Simulation summary

compound, space group, system, theory, remark, result
one calcium atom on an unsupported 1H-MoSe2 monolayer with two neighbouring columns of selenium removed, -, -, RPBE on r2SCAN+rVV10 geometries, the same calculation in r2SCAN+rVV10 missed its lab check, "binding energy (at its deepest site, against the free atom, positive if bound) 3.58 eV; energy relative to the free atom (at the transition state for passing through) -2.22 eV; energy relative to an adatom on the pristine sheet (at its deepest site) -3.14 eV; energy relative to an adatom on the pristine sheet (at the transition state for passing through) -1.78 eV"
elemental ruthenium, "P63/mmc, no. 194", "substitutional-interstitial Mn-O pair (Mn on the Ru site), 3.22 Å pair in a 96-site cell, 2 host atoms common to both first shells, O–Ru coordination number 4", r2SCAN, not checked against measurements; the functionals find different magnetic states, binding energy (positive if they attract) -0.006 eV
molybdenum, "Im-3m, no. 229", "substitutional-interstitial Ag-O pair (Ag on the Mo site), 2.61 Å pair in a 108-site cell, 2 host atoms common to both first shells, O–Mo coordination number 5", RPBE on rescaled r2SCAN geometries, "not checked against measurements; the interaction reaches far, so further shells and periodic images may matter", binding energy (positive if they attract) 0.602 eV
ruthenium monoaluminide, "Pm-3m, no. 221", "substitutional-interstitial Cu-C pair (Cu on the Ru site), CsCl prototype, 108 atoms in the defect-free supercell", r2SCAN, not checked against measurements, "binding energy (of the most stable configuration found, positive if they attract) -0.074 eV"
Ir, Fm-3m, "F-O pair (F off-centre on a vacant Ir site and O off-centre on a vacant Ir site), 108-site supercell, 2.56 Å apart, on lattice sites 2.72 Å apart, sharing no host neighbours, F beside 2 Ir, O beside 3 Ir", PBEsol on rescaled r2SCAN geometries, "the same calculation in r2SCAN missed its lab check on indium's pairs in Cu and Ag; may include binding to the vacancies beside the guests; the interaction reaches far, so further shells and periodic images may matter", binding energy (positive if they attract) 1.316 eV
copper, "Fm-3m, no. 225", "substitutional Mn-F pair (both on Cu sites), cell with 108 lattice sites, actual separation 2.01 Å, nominal site separation 2.53 Å, 4 mutual host neighbours", PBEsol on rescaled r2SCAN geometries, the same calculation in r2SCAN missed its lab check on indium's pairs in Cu and Ag, binding energy (positive if they attract) 0.240 eV
nickel monosilicide, "Pnma, no. 62", "As–C complex, with As substituting for Si and C sitting off-center in the Ni vacancy,, structure type: MnP, supercell: 96 sites, pair distance: 3.09 Å, site-to-site distance: 2.39 Å, shared host neighbors: none, C coordination: 4 Si + 1 Ni", r2SCAN, "not checked against measurements; may include binding to the vacancy beside C; the interaction reaches far, so further shells and periodic images may matter", binding energy (positive if they attract) 0.263 eV
single Br atom on a pristine freestanding 1H-MoS2 monolayer, -, -, HSE06-D3(BJ) on r2SCAN+rVV10 geometries, barely checked against measurements, "binding energy (at its deepest site, against the free atom, positive if bound) 0.74 eV; energy relative to ½ Br2 (at its deepest site) 0.41 eV"
one N atom on free-standing monolayer h-BN with a six-atom hole (one ring) whose 6 rim atoms each carry one H, -, -, rev-vdW-DF2 on r2SCAN+rVV10 geometries, barely checked against measurements; a lower state that displaces an atom of the sheet isn't counted, "binding energy (at its deepest site, against the free atom, positive if bound) 1.06 eV; energy relative to ½ N2 (at its deepest site) 4.05 eV; energy relative to an adatom on the pristine sheet (at its deepest site) -0.55 eV"
aluminium, "Fm-3m, no. 225", "H-O interstitial pair, pair at 3.43 Å in a cell of 108 lattice sites, no bridging host atoms, 4 Al in the first shell of H, 4 in that of O", RPBE on rescaled r2SCAN geometries, not checked against measurements, binding energy (positive if they attract) 0.019 eV
"1H-WS2 monolayer (free-standing) with two nearest-possible S vacancies on opposite faces, plus one F atom", -, -, HSE06-D3(BJ) on r2SCAN+rVV10 geometries, barely checked against measurements, "binding energy (at its deepest site, against the free atom, positive if bound) 3.92 eV; energy relative to ½ F2 (at its deepest site) -3.16 eV; energy relative to an adatom on the pristine sheet (at its deepest site) -2.88 eV"